Computed values

Q: What does HSE06 give for a germanium dangling bond with two Si back-bonds and one Ge back-bond near the SiO2/Si0.5Ge0.5(001) interface, Si0.5Ge0.5 relaxed (0.9 Å into the Si0.5Ge0.5 from interface 1, total charge 0, reaction: Ge-H → bare Ge + H in a nearby bond) (remark: one path at one site in one model; the products have a lower arrangement; this method missed its lab check)?
A: The reverse activation energy is 0.32 eV and the energy difference between final and initial states, E_f − Ei is 1.87 eV.

Q: What does HSE06 on r2SCAN geometries give for a Zn atom (bonded to 4 O; 1.76 Å from the defect) at an O vacancy (charge +2; the missing O was bonded to 2 Ga and 1 Zn; nearest metals Zn at 1.8 Å, Ga at 2.1 Å, Ga at 2.6 Å, Zn at 3.0 Å and Ga at 3.3 Å) in non-crystalline Ga-Zn oxide of metal composition Ga:Zn = 2:1 (remark: such values missed their lab check; a learned potential made the glass; the sign means little, as η is near 1)?
A: The zinc-67 quadrupolar coupling C_Q is 12.3 MHz.

Q: What does transition-state theory on r2SCAN+rVV10 give for the reaction Nb-O + H2S → Nb-SH + H-O of one molecule with one Nb-O bond in a-Nb2O5 (at one 1.94 Å bond picked as typical, with the attacked Nb bonded to 7 O, and the leaving O to 2 Nb at an angle of 166° to the bond) (remark: not checked against measurements; a learned potential made the glass; other bonds change too; the attacked bond doesn't fully break; no tunnelling or back reaction)?
A: The log10 of the frequency factor in s⁻¹ at 25 °C, zero-point term included is 13.9, the log10 of the frequency factor in s⁻¹ at 400 °C, zero-point term included is 13.1 and the log10 of the frequency factor in s⁻¹ at 900 °C, zero-point term included is 12.9.

Task: estimate the transition-state theory on RPBE with r2SCAN+rVV10's prefactor result for an Al monomer on Ag(110) (remark: the same calculation in r2SCAN+rVV10 missed its lab check on barriers).
Answer: adatom hop rate per path along the easy diffusion direction at 25 °C 2e+09 s⁻¹, adatom hop rate per path along the easy diffusion direction at 100 °C 8.8e+09 s⁻¹, adatom hop rate per path along the easy diffusion direction at 250 °C 4.8e+10 s⁻¹ and adatom hop rate per path along the easy diffusion direction at 400 °C 1.2e+11 s⁻¹

Q: What does ωB97M-V/SMD//B3LYP-D4 with no outer waters give for the formation of [Fe(C4H14N3)(OH)(H2O)3]³⁺ from [Fe(H2O)6]³⁺ and C4H13N3 in aqueous solution with release of 2 H2O (ligand, in any protonation state: diethylenetriamine) (remark: this method missed its lab check; the method's mean absolute error on like measurements is 9.3 log units)?
A: The log10 of the complex formation constant at 25 °C is 27.1 and the ΔG°_rxn(25 °C) is -154.9 kJ/mol.

Q: What does r2SCAN on HSE06 geometries give for a H interstitial defect next to a H interstitial defect (H_{i}–H_{i}) in hexagonal GeO2 (charge +1, spin 1/2, about C1 symmetry, nucleus: H with 1 O at 0.98 Å, part of the defect, 2.47 Å from the atom with the most spin) (remark: this charge is never the stable one)?
A: The ¹H isotropic hyperfine coupling constant is -2.07 MHz, the electron–nuclear dipolar coupling A_dip of ¹H (A∥ = A_iso + 2A_dip) is 3.07 MHz and the Voronoi spin population of the atom is 0.003 electrons.

Q: What does r2SCAN on HSE06 geometries give for a Mg dopant on a Si site (MgSi) in 3C-SiC [F-43m, no. 216] (3C polytype, charge 0, spin 1, about C3v symmetry, nucleus: Si with 4 C at 1.89 Å, 3.43 Å from the atom with the most spin, mean of 3 alike)?
A: The Voronoi spin population of the atom is -0.001 electrons.

Q: What does r2SCAN+rVV10 give for a coherently strained Al film on bare cubic TaN(100) (remark: this method missed its lab check on wetting; includes a change of the substrate itself; a soft, vacancy-free slab, unlike the real crystal)?
A: The per-atom energy of added monolayer 3 with the unstrained bulk metal as zero is 0.06 eV.